[WC] monoclinic FeAuSb4 (P2/m), (110) surface plane, 9.4 Å film: density of states within about 0.2 eV of the Fermi level = 0.451 states/eV per atom
[r2SCAN] hexagonal Ti2PtCuAl2 (P-6m2), (11-20) surface plane, 8.7 Å film: density of states within about 0.2 eV of the Fermi level = 0.919 states/eV per atom
[HSE12s] Ta5Co (C2/m), (100) surface, 4.8 Å film (remark: doubtful: the cells may be in different spin or electronic states, so their differences needn't come from the stated change): density of states within about 0.2 eV of the Fermi level = 0.558 states/eV per atom
[WC] Y3PSb2 (I4/mmm), (100) surface, 8.4 Å film: density of states within about 0.2 eV of the Fermi level = 0.264 states/eV per atom
[r2SCAN+rVV10] tetragonal Fe5Ir (P4/mmm), (101) surface plane, 10.7 Å film: density of states within about 0.2 eV of the Fermi level = 0.563 states/eV per atom, spin polarisation near the Fermi level = -40.03 %, largest spin moment on one atom = 3.306 μB
[HSE06] tetragonal YTi2Co2 (I4/mmm), (100) surface plane, 4.1 Å film: density of states within about 0.2 eV of the Fermi level = 0.462 states/eV per atom
[vdW-DF2] RuIr3Co (C2/m), (001) surface, 10.1 Å film: density of states within about 0.2 eV of the Fermi level = 1.238 states/eV per atom, spin polarisation near the Fermi level = -0.72 %, largest spin moment on one atom = 1.346 μB
[r2SCAN+rVV10] orthorhombic Ru4Ni (Immm), (001) surface plane, 13.1 Å film: density of states within about 0.2 eV of the Fermi level = 1.040 states/eV per atom